Simulation summary

According to PBEsol, an intermetallic CoNiAl3(0 1 0) slab in Imm2 (thickness t = 7.3 Å) has a density of states N(E) averaged over approximately EF ± 0.2 eV of 0.726 states/eV per atom, a spin polarization around the Fermi energy of -20.01 % and a maximum local spin moment of 0.937 μ_B. According to r2SCAN, an intermetallic Ta4IrCo(1 0 1) slab in P4/mcc (thickness t = 7.8 Å) has a ⟨dNN⟩ of 2.511 angstrom, a height difference between the highest and lowest nuclei in the film of 6.384 angstrom and a shortest interatomic distance of 2.392 angstrom.